Relaxed structures from a DFT study of a Si dangling bond (backed by two Si and one O) near the interface of SiO2 on Si(001)

They can include metastable forms and reference structures, such as a clean host or a free molecule. Learned potentials proposed many of the starting structures, and made any amorphous part.

A reaction's end (H9NO86Si166), relaxed in r2SCAN:
262
Lattice="12.1738 0 0 0 12.1738 0 -0.3008 0.1299 29.8115" pbc="T T T"
O 0.975 8.329 -0.002
O 5.98 6.073 0.101
Si 9.36 11.247 0.121
O 3.816 1.389 0.214
Si 2.47 8.951 0.402
Si 2.265 0.925 0.539
O 10.416 10.083 0.482
Si 4.492 5.555 0.639
Si 11.736 7.679 0.63
Si 7.115 10.566 0.632
Si 5.294 1.922 0.701
Si 11.911 3.908 0.729
Si 7.466 6.621 0.672
Si 9.564 3.283 0.893
O 9.883 0.3 1.023
Si 2.325 10.982 1.678
Si 3.522 7.34 1.824
Si 6.114 0.079 1.927
Si 1.116 2.433 1.948
Si 7.204 8.589 1.935
Si 10.911 9.428 1.926
Si 8.416 4.966 2.032
Si 12.104 5.868 1.98
Si 4.824 3.737 2.07
Si 9.662 1.396 2.223
Si 4.173 11.559 3.146
Si 5.326 8.008 3.243
Si 0.516 10.417 3.162
Si 2.919 3.14 3.313
Si 1.765 6.639 3.257
Si 9.041 9.091 3.333
Si 7.804 0.689 3.436
Si 11.582 1.784 3.45
Si 6.645 4.285 3.41
Si 10.248 5.555 3.385
Si 1.121 8.547 4.541
Si 3.541 1.218 4.56
Si 5.99 6.177 4.644
Si 4.747 9.802 4.63
Si 10.873 3.679 4.693
Si 2.361 4.916 4.721
Si 8.438 10.96 4.67
Si 12.122 12.108 4.72
Si 7.201 2.482 4.789
Si 9.647 7.341 4.762
Si 1.774 0.607 6.016
Si 5.326 1.83 6.018
Si 0.516 4.305 6.046
Si 4.197 5.525 6.04
Si 11.518 7.969 6.019
Si 2.924 9.152 5.973
Si 6.589 10.366 6.012
Si 10.257 11.555 6.045
Si 9.061 3.072 6.079
Si 7.795 6.735 6.063
Si 9.662 1.226 7.396
Si 1.133 2.451 7.366
Si 4.766 3.669 7.38
Si 8.422 4.901 7.415
Si 12.093 6.133 7.391
Si 3.557 7.349 7.379
Si 7.194 8.558 7.413
Si 10.87 9.753 7.417
Si 2.347 10.962 7.379
Si 5.976 12.191 7.379
Si 7.815 0.632 8.73
Si 11.486 1.853 8.742
Si 2.944 3.072 8.739
Si 4.158 11.571 8.746
Si 6.59 4.262 8.752
Si 10.264 5.521 8.751
Si 1.743 6.721 8.75
Si 5.373 7.937 8.771
Si 9.034 9.142 8.772
Si 0.519 10.391 8.758
Si -0.087 0.05 10.119
Si 3.542 1.239 10.094
Si 7.223 2.449 10.111
Si 10.885 3.686 10.106
Si 2.355 4.889 10.112
Si 5.971 6.081 10.122
Si 9.628 7.304 10.138
Si 1.109 8.545 10.093
Si 4.761 9.766 10.12
Si 8.425 10.994 10.101
Si 5.377 1.837 11.437
Si 1.726 0.656 11.493
Si 9.053 3.088 11.465
Si 0.552 4.264 11.478
Si 4.154 5.49 11.513
Si 7.799 6.66 11.494
Si 11.469 7.927 11.464
Si 2.92 9.146 11.453
Si 6.595 10.389 11.453
Si 10.248 11.623 11.461
Si 9.674 1.291 12.834
Si 4.791 3.63 12.839
Si -0.05 6.093 12.807
Si 3.513 7.346 12.842
Si 7.164 8.527 12.762
Si 10.824 9.77 12.779
Si 2.292 10.962 12.797
Si 5.978 12.216 12.819
Si 1.159 2.472 12.911
Si 8.432 4.849 12.91
Si 8.964 9.169 14.084
Si 4.127 11.544 14.129
Si 7.811 0.731 14.151
Si 10.342 5.489 14.182
Si 1.721 6.698 14.238
Si 5.354 7.974 14.153
Si 0.456 10.351 14.151
Si 11.476 1.89 14.256
Si 3.041 3.003 14.281
Si 6.561 4.218 14.268
Si 9.697 7.38 15.405
Si 8.333 11.022 15.392
Si 5.959 6.162 15.477
Si 4.753 9.769 15.548
Si -0.157 12.167 15.537
Si 3.583 1.092 15.624
Si 2.512 4.899 15.577
Si 1.028 8.53 15.566
Si 7.133 2.382 15.732
Si 10.917 3.719 15.669
Si 7.92 6.601 16.635
Si 1.792 0.1 16.843
Si 2.815 9.329 16.82
Si 6.423 10.918 16.765
Si 10.168 11.378 16.782
Si 8.844 3.567 16.885
Si 0.726 4.327 16.93
Si 11.22 8.408 16.872
Si 5.531 1.043 16.997
Si 4.302 5.568 17.014
O 8.255 5.077 17.13
O 10.661 9.887 17.222
O 2.316 10.799 17.323
O 0.443 5.779 17.613
H 4.791 4.337 17.705
H 11.317 2.153 17.756
O 7.836 7.632 17.9
H 11.317 1.486 18.081
O 1.183 3.373 18.18
O 3.062 8.409 18.169
O 6.879 10.162 18.171
O 1.432 0.761 18.283
H 9.393 0.903 18.325
N 9.727 12.127 18.254
O 9.098 3.1 18.445
O 11.305 7.798 18.389
Si 4.142 7.291 18.66
Si 11.704 6.308 18.834
Si 7.021 8.679 18.811
O 10.389 5.388 18.928
H 9.244 11.525 18.909
O 5.533 8.073 18.978
Si 1.675 2.129 19.085
Si 4.659 1.36 19.223
O 3.277 2.246 19.337
Si 9.638 4.126 19.594
O 4.369 12.034 19.817
O 3.712 6.71 20.14
O 5.725 2.12 20.181
O 0.376 6.291 20.189
O 7.844 8.83 20.195
O 0.817 2.028 20.458
O 10.718 3.35 20.471
O 8.424 4.694 20.465
H 2.153 11.043 20.577
O 6.065 5.721 20.809
O 8.077 1.493 21.121
H 2.398 7.934 21.063
O 8.731 11.153 21.116
Si 3.485 11.406 21.051
O 10.653 0.846 21.223
Si 11.562 2.2 21.195
Si 4.7 6.359 21.4
Si 6.61 2.035 21.529
Si 7.274 4.946 21.547
Si 8.127 9.703 21.529
Si 9.156 0.429 21.69
Si 0.528 6.927 21.663
O 1.704 8.029 21.726
O 4.211 10.101 21.675
O 6.76 3.527 22.137
O 11.315 7.639 22.067
O 3.381 0.359 22.213
O 5.064 7.707 22.202
O 3.995 5.251 22.338
O 6.726 9.83 22.31
O 9.202 9.042 22.514
O 5.9 1.08 22.642
O 0.79 5.671 22.648
Si 5.238 9.266 22.587
O 11.803 2.708 22.711
O 7.765 5.868 22.787
Si 4.372 1.142 23.214
O 3.931 2.69 23.171
O 9.968 4.603 23.198
Si 10.394 8.244 23.23
O 9.029 0.47 23.303
Si 3.879 4.233 23.592
Si 10.999 3.536 23.844
Si 8.952 5.67 23.872
O 9.732 7.059 24.125
Si 1.081 5.304 24.186
O 11.295 9.163 24.22
O 4.992 9.441 24.187
O 2.452 4.478 24.298
O 11.324 0.259 24.455
Si 9.865 0.932 24.6
O 4.277 0.462 24.689
O 10.085 2.527 24.712
O 5.046 4.52 24.685
O -0.104 4.342 24.75
O 1.163 6.669 25.03
O 1.723 12.005 24.96
O 4.815 7.063 25.123
O 8.392 5.112 25.272
Si 5.446 8.516 25.444
O 7.073 8.502 25.592
Si 0.245 12.17 25.6
Si 3.111 0.113 25.762
Si 11.193 9.391 25.831
O 9.104 0.462 25.922
Si 4.949 5.633 25.858
O 9.601 9.439 26.097
O -0.227 10.764 26.292
Si 1.132 7.385 26.476
O 2.275 8.532 26.497
O 0.333 1.331 26.556
O 11.878 8.146 26.628
Si 8.083 9.272 26.611
O 2.929 1.406 26.732
Si 7.749 5.079 26.747
O 3.328 11.015 26.732
O 3.676 5.274 26.765
O 6.283 5.757 26.751
O 7.466 10.761 26.8
O 4.833 8.981 26.874
O 7.451 3.558 27.187
Si 8.288 12.1 27.187
Si 3.338 9.487 27.254
Si 1.573 1.938 27.454
O 1.759 3.559 27.609
O 1.387 6.22 27.594
O 7.27 1.037 27.749
Si 2.48 5.018 27.811
O 8.734 5.877 27.761
O 8.173 8.476 28.013
Si 7.283 2.515 28.401
O 9.322 11.727 28.37
Si 8.741 7.159 28.789
O 3.029 9.384 28.842
O 1.278 1.218 28.878
H -0.163 4.276 29.132
O 5.892 2.609 29.242
H 6.033 10.481 29.196
O 8.562 2.79 29.345
O 3.164 5.158 29.274
O 10.272 7.428 29.316

A reaction's end (H9NO86Si166), relaxed in HSE06:
262
Lattice="12.1738 0 0 0 12.1738 0 -0.3008 0.1299 29.8115" pbc="T T T"
O 0.971 8.331 0.03
O 5.982 6.085 0.126
Si 9.374 11.266 0.127
O 3.824 1.378 0.25
Si 2.465 8.957 0.413
O 10.434 10.116 0.509
Si 2.271 0.925 0.563
Si 4.491 5.564 0.642
Si 7.132 10.575 0.649
Si 5.302 1.917 0.718
Si 7.469 6.63 0.687
Si 11.73 7.687 0.652
Si 11.912 3.915 0.762
Si 9.566 3.298 0.922
O 9.872 0.33 1.022
Si 2.33 10.984 1.699
Si 3.524 7.347 1.833
Si 6.122 0.079 1.947
Si 7.211 8.598 1.95
Si 10.916 9.441 1.942
Si 1.122 2.437 1.968
Si 12.105 5.878 2.002
Si 4.827 3.744 2.072
Si 8.419 4.981 2.054
Si 9.664 1.405 2.237
Si 5.329 8.016 3.25
Si 0.525 10.419 3.181
Si 4.18 11.561 3.16
Si 2.927 3.147 3.323
Si 1.772 6.647 3.269
Si 9.046 9.098 3.345
Si 6.645 4.291 3.418
Si 10.253 5.564 3.402
Si 7.81 0.693 3.452
Si 11.588 1.784 3.461
Si 3.55 1.225 4.566
Si 5.994 6.185 4.647
Si 1.131 8.552 4.553
Si 4.755 9.807 4.64
Si 10.88 3.683 4.699
Si 2.369 4.922 4.729
Si 8.446 10.964 4.681
Si -0.045 12.111 4.734
Si 7.206 2.489 4.796
Si 9.656 7.349 4.773
Si 1.784 0.614 6.021
Si 5.333 1.838 6.024
Si 0.524 4.31 6.049
Si 4.205 5.534 6.043
Si 11.527 7.976 6.026
Si 2.933 9.159 5.98
Si 6.597 10.371 6.018
Si 9.067 3.078 6.081
Si 7.801 6.74 6.064
Si 10.264 11.56 6.054
Si 9.669 1.234 7.398
Si 1.143 2.458 7.367
Si 4.776 3.68 7.381
Si 8.429 4.907 7.413
Si -0.072 6.138 7.392
Si 3.568 7.356 7.381
Si 7.205 8.562 7.412
Si 10.88 9.759 7.422
Si 2.358 10.97 7.382
Si 5.986 12.199 7.379
Si 7.822 0.642 8.73
Si 11.493 1.862 8.739
Si 2.956 3.081 8.736
Si 10.27 5.525 8.745
Si 1.752 6.728 8.746
Si 4.172 11.577 8.745
Si 6.6 4.274 8.754
Si 5.388 7.941 8.767
Si 9.042 9.146 8.771
Si 0.53 10.399 8.756
Si -0.078 0.058 10.111
Si 3.559 1.249 10.086
Si 7.23 2.461 10.108
Si 10.895 3.695 10.1
Si 2.369 4.9 10.106
Si 5.985 6.093 10.126
Si 9.634 7.306 10.13
Si 1.12 8.551 10.086
Si 4.783 9.769 10.111
Si 8.432 11 10.094
Si 5.388 1.848 11.437
Si 11.476 7.927 11.448
Si 2.945 9.14 11.432
Si 10.255 11.629 11.446
Si 1.742 0.666 11.473
Si 9.059 3.105 11.457
Si 0.564 4.277 11.464
Si 4.166 5.495 11.51
Si 7.812 6.677 11.499
Si 6.607 10.399 11.453
Si 9.675 1.299 12.809
Si 4.8 3.639 12.839
Si -0.039 6.102 12.797
Si 3.527 7.348 12.838
Si 7.183 8.549 12.772
Si 10.828 9.768 12.754
Si 2.327 10.964 12.753
Si 5.992 12.226 12.817
Si 1.181 2.486 12.884
Si 8.439 4.862 12.909
Si 7.824 0.75 14.148
Si 5.367 7.981 14.146
Si 8.985 9.199 14.1
Si 0.497 10.324 14.072
Si 4.134 11.558 14.113
Si 11.489 1.9 14.199
Si 10.351 5.506 14.172
Si 1.734 6.695 14.232
Si 3.045 3.015 14.277
Si 6.57 4.224 14.268
Si 9.712 7.4 15.411
Si 8.365 11.065 15.417
Si -0.103 12.149 15.402
Si 5.966 6.167 15.471
Si 1.054 8.545 15.537
Si 4.767 9.788 15.523
Si 3.584 1.1 15.613
Si 10.915 3.707 15.624
Si 2.499 4.897 15.589
Si 7.139 2.39 15.735
Si 7.932 6.597 16.628
Si 6.431 10.93 16.749
Si 10.279 11.425 16.701
Si 1.771 0.098 16.792
Si 2.833 9.353 16.801
Si 8.875 3.558 16.872
Si 0.679 4.312 16.91
Si 11.252 8.45 16.853
Si 5.529 1.044 16.985
Si 4.301 5.576 17.003
O 8.276 5.067 17.094
O 10.738 9.944 17.23
O 2.323 10.819 17.301
O 0.382 5.758 17.593
H 4.791 4.348 17.696
H 10.038 0.127 17.878
O 7.836 7.632 17.884
O 3.079 8.421 18.138
O 6.866 10.157 18.14
O 1.258 0.754 18.191
O 1.06 3.333 18.159
O 9.2 3.118 18.416
O 11.354 7.836 18.366
Si 4.147 7.301 18.647
Si 11.686 6.331 18.822
Si 7.025 8.684 18.794
Si 1.582 2.083 19.032
O 10.33 5.482 18.953
O 5.54 8.071 18.956
Si 4.611 1.337 19.202
O 3.192 2.166 19.235
Si 9.645 4.164 19.58
H 11.437 9.703 19.842
O 4.351 12.019 19.818
O 3.714 6.721 20.126
O 5.626 2.132 20.183
O 0.37 6.292 20.167
O 7.842 8.844 20.171
O 0.765 1.982 20.427
O 8.393 4.648 20.445
O 10.761 3.442 20.459
H 11.703 11.178 20.474
H 2.156 11.034 20.582
N 11.621 10.198 20.705
O 6.074 5.749 20.804
H 0.35 9.886 21.034
O 10.566 0.907 21.118
O 8 1.5 21.096
H 2.372 7.918 21.084
O 8.659 11.178 21.138
Si 3.481 11.403 21.066
Si 11.519 2.225 21.163
Si 4.697 6.36 21.388
Si 6.544 2.041 21.511
Si 7.261 4.936 21.535
Si 8.119 9.705 21.513
Si 9.099 0.454 21.658
Si 0.505 6.901 21.652
O 1.638 8.053 21.691
O 4.199 10.108 21.707
O 6.7 3.532 22.11
O 11.279 7.537 22.095
O 3.357 0.365 22.213
O 5.018 7.701 22.212
O 4.004 5.233 22.308
O 6.712 9.794 22.292
O 9.166 9.012 22.498
O 5.862 1.088 22.638
O 0.848 5.651 22.614
Si 5.231 9.255 22.597
O 11.758 2.677 22.693
O 7.766 5.828 22.784
Si 4.343 1.145 23.22
O 3.908 2.691 23.184
O 9.978 4.607 23.217
Si 10.367 8.237 23.209
O 9.045 0.547 23.273
Si 3.892 4.24 23.58
Si 11.003 3.531 23.842
Si 8.947 5.666 23.878
O 9.691 7.069 24.125
Si 1.103 5.304 24.161
O 11.27 9.148 24.203
O 4.998 9.426 24.198
O 2.481 4.507 24.301
O 11.313 0.266 24.471
Si 9.861 0.952 24.595
O 4.251 0.462 24.691
O 10.106 2.54 24.742
O -0.068 4.326 24.713
O 5.062 4.535 24.664
O 1.156 6.671 25.002
O 1.706 12.01 24.965
O 4.809 7.062 25.162
O 8.398 5.107 25.282
Si 5.44 8.516 25.467
O 7.062 8.51 25.628
Si 0.231 12.162 25.611
Si 11.184 9.373 25.812
Si 3.092 12.284 25.767
O 9.082 0.464 25.902
Si 4.957 5.619 25.861
O 9.599 9.424 26.105
O -0.236 10.744 26.274
Si 1.132 7.372 26.454
O 2.271 8.519 26.5
O 0.329 1.304 26.591
O 11.88 8.132 26.606
Si 8.086 9.274 26.629
O 2.92 1.395 26.745
O 3.301 11.009 26.73
Si 7.758 5.077 26.755
O 3.697 5.222 26.769
O 6.289 5.741 26.75
O 7.483 10.765 26.823
O 4.816 8.995 26.887
O 7.464 3.561 27.21
Si 8.302 12.108 27.191
Si 3.318 9.486 27.258
Si 1.57 1.925 27.474
O 1.761 3.545 27.632
O 1.4 6.199 27.558
O 7.296 1.047 27.767
Si 2.49 5.003 27.807
O 8.731 5.885 27.771
O 8.181 8.481 28.032
Si 7.296 2.521 28.423
O 9.337 11.739 28.375
Si 8.742 7.161 28.8
O 3.006 9.392 28.846
O 1.288 1.217 28.904
H -0.165 4.278 29.164
H 6.042 10.489 29.221
O 5.903 2.592 29.261
O 3.166 5.181 29.271
O 10.266 7.429 29.344
O 8.561 2.818 29.375

A reaction's end (H9NO86Si166), relaxed in HSE06:
262
Lattice="12.1738 0 0 0 12.1738 0 -0.3008 0.1299 29.8115" pbc="T T T"
O 0.974 8.328 0.034
O 5.986 6.08 0.131
Si 9.372 11.255 0.144
O 3.825 1.373 0.252
Si 2.467 8.952 0.425
O 10.436 10.108 0.52
Si 2.273 0.92 0.572
Si 4.495 5.56 0.648
Si 5.303 1.914 0.722
Si 7.47 6.625 0.699
Si 11.733 7.682 0.656
Si 7.131 10.566 0.66
Si 11.915 3.906 0.766
Si 9.569 3.292 0.929
O 9.874 0.323 1.029
Si 2.332 10.979 1.707
Si 3.526 7.341 1.839
Si 6.123 0.075 1.95
Si 1.124 2.431 1.975
Si 12.109 5.87 2.003
Si 7.212 8.591 1.96
Si 10.92 9.432 1.952
Si 4.828 3.738 2.077
Si 8.422 4.974 2.06
Si 9.666 1.399 2.244
Si 0.528 10.412 3.187
Si 4.183 11.555 3.164
Si 2.93 3.14 3.328
Si 1.774 6.639 3.272
Si 5.33 8.008 3.256
Si 6.647 4.283 3.421
Si 10.258 5.556 3.404
Si 9.049 9.089 3.352
Si 7.812 0.685 3.455
Si 11.591 1.776 3.466
Si 3.552 1.217 4.57
Si 5.997 6.176 4.65
Si 1.135 8.543 4.557
Si 4.758 9.8 4.643
Si 10.883 3.675 4.7
Si 2.372 4.915 4.732
Si 8.449 10.957 4.684
Si -0.043 12.103 4.739
Si 7.208 2.481 4.798
Si 9.661 7.339 4.776
Si 1.787 0.605 6.024
Si 5.336 1.83 6.026
Si 0.527 4.3 6.05
Si 4.209 5.525 6.044
Si 11.531 7.966 6.029
Si 2.937 9.15 5.982
Si 6.601 10.362 6.02
Si 9.07 3.068 6.081
Si 7.806 6.729 6.063
Si 10.266 11.55 6.058
Si 9.671 1.224 7.398
Si 1.146 2.449 7.367
Si 4.78 3.671 7.381
Si 8.433 4.896 7.412
Si -0.068 6.128 7.391
Si 3.574 7.347 7.381
Si 7.213 8.552 7.409
Si 10.884 9.749 7.424
Si 2.361 10.96 7.384
Si 5.99 12.19 7.379
Si 7.825 0.631 8.73
Si 11.496 1.852 8.738
Si 2.959 3.072 8.733
Si 10.273 5.513 8.742
Si 1.758 6.717 8.742
Si 4.177 11.566 8.744
Si 6.605 4.263 8.753
Si 5.399 7.927 8.761
Si 9.047 9.135 8.772
Si 0.534 10.387 8.757
Si -0.075 0.048 10.108
Si 3.563 1.24 10.082
Si 7.233 2.45 10.106
Si 10.897 3.685 10.098
Si 2.374 4.89 10.101
Si 5.993 6.082 10.125
Si 9.638 7.291 10.128
Si 1.123 8.537 10.084
Si 4.796 9.755 10.1
Si 8.438 10.99 10.093
Si 5.391 1.839 11.434
Si 11.478 7.909 11.446
Si 2.96 9.12 11.414
Si 6.613 10.388 11.45
Si 10.261 11.618 11.445
Si 1.746 0.657 11.465
Si 9.062 3.092 11.454
Si 0.568 4.269 11.456
Si 4.173 5.481 11.504
Si 7.819 6.663 11.501
Si 10.834 9.753 12.746
Si 2.347 10.946 12.723
Si 9.68 1.289 12.809
Si 4.805 3.628 12.838
Si -0.038 6.085 12.8
Si 3.533 7.332 12.828
Si 7.192 8.539 12.769
Si 5.999 12.218 12.811
Si 1.181 2.479 12.873
Si 8.443 4.845 12.91
Si 0.53 10.29 14.034
Si 7.827 0.741 14.146
Si 5.372 7.965 14.135
Si 8.992 9.192 14.099
Si 4.136 11.55 14.098
Si 11.5 1.885 14.194
Si 10.355 5.477 14.178
Si 1.742 6.681 14.225
Si 3.041 3.009 14.267
Si 6.573 4.21 14.272
Si -0.068 12.111 15.341
Si 9.717 7.382 15.397
Si 8.373 11.061 15.417
Si 5.971 6.158 15.47
Si 1.063 8.529 15.527
Si 4.761 9.772 15.501
Si 3.577 1.094 15.594
Si 10.916 3.676 15.641
Si 2.497 4.885 15.588
Si 7.141 2.375 15.74
Si 7.941 6.589 16.623
Si 10.322 11.425 16.641
Si 6.421 10.91 16.719
Si 1.771 0.088 16.768
Si 11.255 8.432 16.834
Si 2.834 9.35 16.792
Si 8.875 3.538 16.891
Si 0.678 4.307 16.918
Si 5.508 1.024 16.967
Si 4.302 5.567 16.996
O 8.291 5.061 17.075
O 10.732 9.928 17.158
O 2.329 10.817 17.299
O 0.375 5.75 17.603
H 4.791 4.344 17.698
N 10.194 0.419 17.861
O 7.847 7.613 17.892
O 3.088 8.421 18.131
O 6.854 10.134 18.115
O 1.242 0.763 18.16
O 1.071 3.341 18.175
H 11.042 0.686 18.335
O 11.345 7.838 18.353
H 9.399 0.483 18.471
O 9.141 3.15 18.46
Si 4.148 7.294 18.636
Si 11.688 6.346 18.828
Si 7.026 8.669 18.785
H 7.576 0.761 18.861
H 7.551 12.194 18.939
Si 1.584 2.075 19.028
O 10.339 5.489 18.993
O 5.545 8.054 18.957
Si 4.608 1.311 19.199
O 3.191 2.146 19.242
Si 9.638 4.178 19.612
O 4.328 12.001 19.827
O 3.71 6.721 20.116
O 5.64 2.095 20.18
O 0.385 6.339 20.167
O 7.836 8.864 20.167
O 0.754 1.957 20.416
O 10.749 3.412 20.464
O 8.406 4.671 20.5
H 2.124 11.013 20.609
O 6.072 5.767 20.808
H 2.39 7.967 21.051
O 8.673 11.185 21.149
Si 3.454 11.394 21.076
O 10.569 0.889 21.171
O 8.01 1.528 21.18
Si 11.523 2.211 21.177
Si 4.685 6.367 21.382
Si 6.526 2.047 21.532
Si 8.107 9.713 21.516
Si 7.243 4.949 21.555
Si 0.523 6.968 21.642
Si 9.097 0.458 21.71
O 1.693 8.074 21.703
O 4.193 10.113 21.722
O 6.656 3.547 22.11
O 11.312 7.671 22.053
O 3.334 0.363 22.219
O 5.008 7.703 22.215
O 3.992 5.232 22.293
O 6.708 9.791 22.303
O 9.194 9.052 22.486
O 0.789 5.715 22.628
Si 5.22 9.254 22.607
O 5.839 1.095 22.653
O 11.777 2.689 22.698
O 7.738 5.83 22.817
Si 4.316 1.148 23.226
O 3.873 2.693 23.185
O 9.958 4.593 23.206
Si 10.375 8.254 23.214
O 9.037 0.504 23.322
Si 3.867 4.245 23.568
Si 11 3.536 23.839
Si 8.945 5.66 23.878
O 9.713 7.059 24.088
Si 1.078 5.336 24.16
O 11.262 9.162 24.225
O 4.999 9.425 24.208
O 2.453 4.53 24.275
O 11.319 0.264 24.486
Si 9.867 0.948 24.624
O 4.238 0.466 24.698
O 10.107 2.538 24.737
O -0.09 4.353 24.713
O 5.038 4.534 24.653
O 1.151 6.689 25.02
O 1.704 11.997 24.991
O 4.804 7.061 25.165
O 8.42 5.117 25.296
Si 5.437 8.512 25.476
O 7.06 8.505 25.638
Si 0.23 12.161 25.633
Si 11.177 9.377 25.836
Si 3.091 12.284 25.785
O 9.101 0.476 25.94
Si 4.947 5.613 25.856
O 9.591 9.416 26.119
O -0.248 10.749 26.301
Si 1.13 7.382 26.474
O 2.266 8.531 26.518
O 0.326 1.309 26.603
O 11.875 8.137 26.626
Si 8.078 9.273 26.644
O 6.285 5.725 26.738
O 3.315 11.013 26.749
O 2.917 1.398 26.757
Si 7.759 5.075 26.762
O 3.688 5.218 26.765
O 7.48 10.768 26.824
O 4.816 8.988 26.896
O 7.472 3.557 27.213
Si 8.3 12.106 27.21
Si 3.323 9.488 27.274
Si 1.567 1.928 27.487
O 1.756 3.549 27.64
O 1.402 6.204 27.572
O 7.292 1.043 27.781
Si 2.489 5.005 27.814
O 8.721 5.889 27.781
O 8.172 8.483 28.048
Si 7.297 2.52 28.431
O 9.331 11.723 28.391
Si 8.739 7.163 28.813
O 1.287 1.216 28.914
O 3.014 9.39 28.861
H -0.165 4.267 29.167
H 6.048 10.48 29.227
O 5.903 2.597 29.265
O 3.174 5.178 29.273
O 10.266 7.429 29.348
O 8.563 2.814 29.38
